Formula; Space group; Case; observed; Functional; Remark; Result
lithium antimonate; R-3; -; -; DFT (PBEsol); -; enthalpy of formation -1.72 eV/atom
HfSnS4; Imma; -; -; r2SCAN meta-GGA; -; hole effective mass mh* harmonically averaged over directions 0.741 m_e
NbWSi4; Cmmm; (100) surface plane, d_slab = 4.6 Å; -; r2SCAN meta-GGA; -; vacuum work function 4.29 eV
CaCdF4; R-3m; (11-20) surface plane, d_slab = 5.7 Å; -; DFT (PBEsol); -; "nearest-neighbor distance averaged over all atoms 2.271 Å; vertical distance between the film's topmost and bottommost nuclei 3.862 Å; shortest interatomic distance 2.248 Å"
HfSSe; R3m; Br replacing Se (site 2 of 2), site fraction 1/8; -; DFT (PBE); -; substitution energy E_sub -0.13 eV
BiSb3S6; Cm; -; -; PBEsol0; -; calculated bandgap energy 1.35 eV
defect chalcopyrite zinc thiogallate; -; Sb replacing Zn, site fraction 1/5; -; DFT (PBEsol); -; "calculated width of the largest electronic gap close to EF 1.274 eV; calculated energy gap between occupied and unoccupied states 0.229 eV"
rock-salt ZrN; Fm-3m; (001) surface, 11.5 Å film; -; revPBE; -; D(E) averaged from about 0.2 eV below to about 0.2 eV above EF 0.337 states/eV per atom
zinc telluride; F-43m; (110) surface plane, d_slab = 10.9 Å; ZnTe (cubic, F-43m): electron affinity = 3.53 eV (298 K); DFT (PBEsol); -; E_vac − E_CBM 3.68 eV
PtNiGe2; Pmc21; (010) surface, 11.9 Å film; -; DFT (PBEsol); -; "nearest-neighbor distance averaged over all atoms 2.392 Å; vertical distance between the film's topmost and bottommost nuclei 10.49 Å; shortest interatomic distance 2.361 Å"
Bi4P4TeS5; P2/m; -; -; SevenNet-l3i5 (machine-learned potential); doubtful: it relaxed to a cell whose proportions differ from the given one's by over 8%; "G_VRH 6.35 GPa; Young's modulus (Voigt–Reuss–Hill average) 16.70 GPa; maximum zone-centre vibrational frequency of the computational cell 516.7 1/cm"
Li2CaNb2O7; Cmcm; -; -; MACE-MPA-0+D3(BJ) (machine-learned potential); -; maximum zone-centre vibrational frequency of the computational cell 870.9 1/cm
InAlO3; Cc; (010) surface plane, d_slab = 9.1 Å; -; RPBE; -; calculated bandgap energy 2.17 eV
MgCdZnO3; P3m1; neutral vacant O site (next to 1 Cd and 3 Mg), supercell size: 24 atoms, reference: pure elements; -; rSCAN; doubtful: it includes the strain energy of another functional's geometry; defect formation enthalpy ΔHf 5.01 eV
Sr2NbTiO6; P4/mmm; -; -; DFT-LDA; doubtful: it includes the strain energy of another functional's geometry; enthalpy of formation -3.42 eV/atom
galena (lead sulfide); Fm-3m; (001) surface plane, d_slab = 17.7 Å; -; DFT (PBE); -; surface energy γ 0.17 J m⁻²
HgZnSeTe; P3m1; (11-20) surface, 4.3 Å film; -; r2SCAN+D4; -; E_vac − E_VBM 5.80 eV
GeSb4Te4; P-3m1; neutral Sb on the Ge site, 36-atom supercell; -; DFT (PBE); doubtful; "net spin magnetic moment per cell 0.020 Bohr magnetons; largest local spin magnetic moment μ_spin 0.001 Bohr magnetons"
ordered Sc0.5Al0.5N; P3m1; (11-20) surface plane, d_slab = 8.3 Å; -; vdW-DF-C09; doubtful: it includes the strain energy of another functional's geometry; surface energy γ 1.87 J m⁻²
LaY3Zr4O14; R-3m; -; -; SevenNet-0+D3(BJ) (machine-learned potential); -; B0 164 GPa
BC2N; P222_1; (110) surface plane, d_slab = 10.2 Å; -; MS2; -; E_vac − E_VBM 5.60 eV
Ge5SiN8; I-4; neutral Ge vacancy (site 1 of 2), 28-atom cell; -; mBJ; -; "net spin magnetic moment per cell 4 Bohr magnetons; largest local spin magnetic moment μ_spin 0.598 Bohr magnetons"
lithium arsenide; Pm-3m; (111) surface plane, d_slab = 9.1 Å; -; DFT (PBEsol); -; "nearest-neighbor distance averaged over all atoms 2.691 Å; vertical distance between the film's topmost and bottommost nuclei 6.756 Å; shortest interatomic distance 2.682 Å"
ReRu; R-3m; -; -; PET-OMat-S (machine-learned potential); -; enthalpy of formation 0.06 eV/atom
alpha-mercurous molybdate; -; two-dimensional crystal, 2L; -; rev-vdW-DF2; -; "nearest-neighbor distance averaged over all atoms 1.917 Å; out-of-plane distance between the outermost atoms 10.47 Å; avg. interlayer spacing 5.933 Å"
carbon; -; two-dimensional crystal; -; r2SCAN meta-GGA; doubtful; vacuum work function 4.27 eV
GeTiO3; -; two-dimensional crystal; -; r2SCAN meta-GGA; -; calculated bandgap energy 2.03 eV
NbWS2Te2; Cm; sheet, 1 layer; -; r2SCAN+D3(BJ); -; "nearest-neighbor distance averaged over all atoms 2.525 Å; out-of-plane distance between the outermost atoms 3.375 Å; lattice constant a 3.447 Å; b lattice parameter 5.980 Å"
pyrite-type gold diantimonide; -; As replacing Sb, site fraction 1/16; -; DFT (PBEsol); -; D(E) averaged from about 0.4 eV below to about 0.4 eV above EF 0.431 states/eV per atom
In2GaN3; P3m1; neutral vacant Ga site (site 1 of 2), 36-atom supercell; -; DFT (PBEsol); -; "mean outward relaxation of the nearest neighbours around the defect 0.562 Å; maximum change in position of a host atom 0.650 Å"
Li4C2PN3; Amm2; -; -; r2SCAN meta-GGA; doubtful: it includes the strain energy of another functional's geometry; enthalpy of formation -0.58 eV/atom
barium tetrafluorostannate; P4/nmm; two-dimensional crystal, 1-layer slab; -; PBE+D3(BJ); -; cleavage energy Ecl 0.27 J m⁻²